First-principles data

1. Ti3NbRu4 [P4/mmm, No. 123], (110)-oriented surface, d_slab = 10.8 Å: GGA-PBEsol WF 4.57 eV
2. Fe2Ni5 [C2/c, No. 15], (001)-oriented surface, d_slab = 12.7 Å: r2SCAN meta-GGA WF 4.33 eV
3. ZrCl, neutral Cl vacancy in a sheet, 36-atom cell: HSE06 hybrid DFT (remark: doubtful) WF 4.42 eV
4. Fe2PtAu, thin film exposing the (110) face, approximately 8 Å thick: GGA-PBEsol WF 5.02 eV
5. In2SbSe [P4/mmm, No. 123], (110)-oriented surface, d_slab = 14.8 Å: DFT-LDA WF 4.63 eV
6. ScFeSi [P4/nmm, No. 129], (100)-oriented surface, d_slab = 9.7 Å: r2SCAN meta-GGA (remark: doubtful) WF 4.08 eV
7. Co5NiGa6, thin film exposing the (010) face, thickness ≈ 12 Å, indexed as {110} in the underlying cubic cell: mBEEF (remark: doubtful) WF 4.51 eV
8. HfSTe [P2/m, No. 10], ultrathin sheet, 2L: rVV10 WF 5.10 eV
9. Ta2ReS5Se [Cm, No. 8], ultrathin sheet, thickness 1 layer: rev-vdW-DF2 (remark: doubtful) WF 6.07 eV
10. Sm2Ti2O5S2 [I4/mmm], (101) surface, 7.5 Å film: GGA-PBEsol WF 4.68 eV
11. Hf3Pt2PdZnIn2, thin film exposing the (010) face, film thickness ca. 13 Å, Miller–Bravais indices {10-10} in the hexagonal parent, Tl substitution at the outermost In positions: MS-B86bl WF 4.08 eV
12. FeCo6Ni2, thin film exposing the (001) face, thickness: approx. 10 Å, indexing: ordered cell, substitution: Pt for outermost Co: HSE06 hybrid DFT WF 4.88 eV